HSEsol run on WVNb₂ in P4/mmm, no. 123 (remark: not the ground state; doubtful) finished: density of electronic states g(E) within roughly 0.4 eV on either side of the Fermi level = 1.020 states/eV per atom
HISS run on MgYSc2O in P4/mmm finished: density of electronic states g(E) within roughly 0.4 eV on either side of the Fermi level = 0.529 states/eV per atom
r²SCAN+SOC run on Ga5NAs4 in Imm2 finished: density of electronic states g(E) within roughly 0.4 eV on either side of the Fermi level = 0.021 states/eV per atom
rev-vdW-DF2 run on W₃NbSe₅Te₃ in P1, no. 1, chlorine-on-selenium substitution (Cl_Se) (site 5 of 5), on 1 of 10 sublattice sites finished: density of electronic states g(E) within roughly 0.4 eV on either side of the Fermi level = 0.377 states/eV per atom
r²SCAN+SOC run on HfTa2Si2 in P4/mbm, neutral Ta vacancy, 30-atom cell finished: density of electronic states g(E) within roughly 0.4 eV on either side of the Fermi level = 0.316 states/eV per atom
AM05 run on W₅Ta₇ in Cmmm, no. 65 finished: density of electronic states g(E) within roughly 0.4 eV on either side of the Fermi level = 0.822 states/eV per atom
GGA-PBEsol run on AlGa₄N₂As₃ in R3m, no. 160, neutral arsenic vacancy (V_As) (site 2 of 3), 30-atom supercell (remark: doubtful: it relaxed to a cell whose proportions differ from the given one's by over 8%) finished: density of electronic states g(E) within roughly 0.4 eV on either side of the Fermi level = 0.190 states/eV per atom
r²SCAN run on Ga₂PtIrLa in Cmme, no. 67, tin-on-gallium substitution (Sn_Ga) (5-fold site), on 1 of 12 sublattice sites finished: density of electronic states g(E) within roughly 0.4 eV on either side of the Fermi level = 0.506 states/eV per atom
r²SCAN run on RuIrCo in I4mm, Pd substituting for Ru, 1 in 9 finished: density of electronic states g(E) within roughly 0.4 eV on either side of the Fermi level = 1.114 states/eV per atom, spin polarization around the Fermi energy = -12.29 %, total spin moment ms of the cell = 18.75 μ_B, largest atomic spin magnetic moment = 1.911 μ_B
GGA-PBEsol run on Zn₂Pt₃Ti₂ in R3̄m, no. 166 finished: density of electronic states g(E) within roughly 0.4 eV on either side of the Fermi level = 0.563 states/eV per atom
r²SCAN+SOC run on La8Pt4Pd12Al15Ni in I-4m2 finished: density of electronic states g(E) within roughly 0.4 eV on either side of the Fermi level = 0.676 states/eV per atom
GGA-PBEsol run on Sc₈As₄SbPSe₂ in C2/m, no. 12 finished: density of electronic states g(E) within roughly 0.4 eV on either side of the Fermi level = 0.300 states/eV per atom, alloy formation enthalpy from the P2/m parent compounds Sc₄As₂PSe and Sc₄As₂SbSe = 9.950 meV atom⁻¹
r²SCAN run on Rh₅PdMo₃Zr₉ in P3̄1m, no. 162, close dopant pair finished: density of electronic states g(E) within roughly 0.4 eV on either side of the Fermi level = 0.579 states/eV per atom, pair interaction energy (negative = attractive) = -0.009 eV
GGA-PBEsol run on Ga₆Cu₄La in P6̄m2, no. 187 finished: density of electronic states g(E) within roughly 0.4 eV on either side of the Fermi level = 0.325 states/eV per atom
LDA run on GaScY in P4/nmm, no. 129, neutral gallium antisite on the yttrium site (Ga_Y), 24-atom supercell finished: density of electronic states g(E) within roughly 0.4 eV on either side of the Fermi level = 1.152 states/eV per atom
LDA run on ordered InSbSe₀.₅Te₂.₅ in Cm, no. 8 finished: density of electronic states g(E) within roughly 0.4 eV on either side of the Fermi level = 0.221 states/eV per atom